We ran harmonic transition-state theory on r2SCAN+rVV10//rev-vdW-DF2 on the reaction Ru(CH2CHCHCH2)* + O* → Ru(CH2CHCCH2)* + OH* on Ru(10-15) (remark: the same calculation in rev-vdW-DF2 missed its lab check on barriers) and found that its log₁₀(k_1/s⁻¹), forward step, per site with θ = 1 for each adsorbed reactant, T = 200 °C is -8.8, its log₁₀(k_1/s⁻¹), forward step, per site with θ = 1 for each adsorbed reactant, T = 300 °C is -5.0, its log₁₀(k_1/s⁻¹), forward step, per site with θ = 1 for each adsorbed reactant, T = 400 °C is -2.3 and its log10 of the site-normalized backward rate constant in s⁻¹ at unit coverages, 300 °C is -0.8.

We ran harmonic transition-state theory on r2SCAN+rVV10//rev-vdW-DF2 on the reaction SiH2Cl* → SiHCl* + H* on Ni(111) (remark: the same calculation in rev-vdW-DF2 missed its lab check on barriers) and found that its log10 of the forward rate constant in s⁻¹ at 200 °C is 11.4, its log10 of the forward rate constant in s⁻¹ at 300 °C is 11.7, its log10 of the forward rate constant in s⁻¹ at 400 °C is 12.0 and its log10 of the site-normalized backward rate constant in s⁻¹ at unit coverages, 300 °C is 11.7.

We ran harmonic transition-state theory on r2SCAN+rVV10//rev-vdW-DF2 on the dissociation step *Mo(CH3)F5 → *MoF5 + *CH3 on the (321) facet of Mo (remark: the same calculation in rev-vdW-DF2 missed its lab check on barriers; further bonds break past the saddle) and found that its log10 of the forward rate constant in s⁻¹ at 200 °C is 12.4, its log10 of the forward rate constant in s⁻¹ at 300 °C is 12.4, its log10 of the forward rate constant in s⁻¹ at 400 °C is 12.4 and its log10 of the site-normalized backward rate constant in s⁻¹ at unit coverages, 300 °C is -3.4.

We ran harmonic transition-state theory on RPBE//rev-vdW-DF2 on the reaction Ir(cod)* + O* → Ir* + cyclo[CH(O)CH2CH2CHCHCH2CH2CH]* on Ir(211) (cod: 1,5-cyclooctadiene) (remark: a much lower path may exist; only an estimate, as no saddle converged; further bonds break past the saddle) and found that its log₁₀(k_1/s⁻¹), forward step, per site with θ = 1 for each adsorbed reactant, T = 200 °C is -22.6, its log₁₀(k_1/s⁻¹), forward step, per site with θ = 1 for each adsorbed reactant, T = 300 °C is -16.4, its log₁₀(k_1/s⁻¹), forward step, per site with θ = 1 for each adsorbed reactant, T = 400 °C is -12.0 and its log10 of the site-normalized backward rate constant in s⁻¹ at unit coverages, 300 °C is -3.6.

When the reaction TaI* → Ta* + I* on N-terminated ε-TaN(10-11) is calculated with harmonic transition-state theory on r2SCAN+rVV10//rev-vdW-DF2 (remark: the same calculation in rev-vdW-DF2 missed its lab check on barriers), the log10 of the forward rate constant in s⁻¹ at 200 °C is 7.9, the log10 of the forward rate constant in s⁻¹ at 300 °C is 8.7, the log10 of the forward rate constant in s⁻¹ at 400 °C is 9.2 and the log10 of the site-normalized backward rate constant in s⁻¹ at unit coverages, 300 °C is 11.4.

We ran harmonic transition-state theory on RPBE//rev-vdW-DF2 on the reaction AlH(CH3)2Cl* → AlH(CH3)Cl* + CH3* on Al/Ir-terminated IrAl(110) (remark: a bond is so stretched that an adsorbate may be little more than its pieces; the barrier may be far too high, as the path may not begin at the reactant's lowest pose; no saddle, as the path falls straight to the products) and found that its log10 of the forward rate constant in s⁻¹ at 200 °C is 11.1, its log10 of the forward rate constant in s⁻¹ at 300 °C is 11.5, its log10 of the forward rate constant in s⁻¹ at 400 °C is 11.7 and its log10 of the site-normalized backward rate constant in s⁻¹ at unit coverages, 300 °C is 5.8.

We ran harmonic transition-state theory on rev-vdW-DF2 on the reaction TiCl2* → TiCl* + Cl* on Si/Ti-terminated C54-TiSi2(131) (axes a < b < c) (remark: this method missed its lab check on barriers; the saddle has no imaginary mode on a rigid slab) and found that its log10 of the forward rate constant in s⁻¹ at 200 °C is 0.5, its log10 of the forward rate constant in s⁻¹ at 300 °C is 2.7, its log10 of the forward rate constant in s⁻¹ at 400 °C is 4.2 and its log10 of the site-normalized backward rate constant in s⁻¹ at unit coverages, 300 °C is 9.6.

When the reaction SiI2* → SiI* + I* on Si-terminated CoSi2(111) is calculated with harmonic transition-state theory on rev-vdW-DF2 (remark: this method missed its lab check on barriers), the log10 of the forward rate constant in s⁻¹ at 200 °C is 10.9, the log10 of the forward rate constant in s⁻¹ at 300 °C is 11.2, the log10 of the forward rate constant in s⁻¹ at 400 °C is 11.4, the log10 of the site-normalized backward rate constant in s⁻¹ at unit coverages, 300 °C is 7.7 and the log10 of the reactive sticking coefficient at 300 °C is 0.0.

We ran harmonic transition-state theory on rev-vdW-DF2 on the reaction cyclo[CH2CH2CHCHCH]* → CpH* + H* on Si-terminated IrSi(011) (axes b < a < c) (remark: this method missed its lab check on barriers) and found that its log10 of the forward rate constant in s⁻¹ at 200 °C is 2.9, its log10 of the forward rate constant in s⁻¹ at 300 °C is 4.7, its log10 of the forward rate constant in s⁻¹ at 400 °C is 6.0 and its log10 of the site-normalized backward rate constant in s⁻¹ at unit coverages, 300 °C is 4.3.

When COOH* → CO* + OH* on Si-terminated Mo5Si3(110) is calculated with harmonic transition-state theory on optB88-vdW//rev-vdW-DF2 (remark: the same calculation in rev-vdW-DF2 missed its lab check on barriers), the log10 of the forward rate constant in s⁻¹ at 200 °C is 9.7, the log10 of the forward rate constant in s⁻¹ at 300 °C is 10.4, the log10 of the forward rate constant in s⁻¹ at 400 °C is 10.8 and the log10 of the site-normalized backward rate constant in s⁻¹ at unit coverages, 300 °C is 0.0.

When the elementary step cyclo[C(CH2CH3)(SiH2)CHCHCHCH]* → C5H4Et* + SiH2* on CsCl-type RuSi(110) (Ru/Si termination) is calculated with harmonic transition-state theory on RPBE//rev-vdW-DF2, the log10 of the forward rate constant in s⁻¹ at 200 °C is 7.3, the log10 of the forward rate constant in s⁻¹ at 300 °C is 8.6, the log10 of the forward rate constant in s⁻¹ at 400 °C is 9.5 and the log10 of the site-normalized backward rate constant in s⁻¹ at unit coverages, 300 °C is 10.8.

We ran harmonic transition-state theory on r2SCAN+rVV10//rev-vdW-DF2 on dissociation of adsorbed cyclo[CH(SiH3)CHCHCHCH] into cyclo[CH(SiH2)CHCHCHCH]* and H* on Co/Si-terminated CoSi(100) (remark: the same calculation in rev-vdW-DF2 missed its lab check on barriers; the barrier may be too low, as DFT didn't follow the whole path; it probably has a faster way to split; the slab's lower magnetic state isn't used) and found that its log10 of the forward rate constant in s⁻¹ at 200 °C is 11.9, its log10 of the forward rate constant in s⁻¹ at 300 °C is 12.2, its log10 of the forward rate constant in s⁻¹ at 400 °C is 12.4, its log10 of the site-normalized backward rate constant in s⁻¹ at unit coverages, 300 °C is 6.1 and its log10 of the reactive sticking coefficient at 300 °C is 0.0.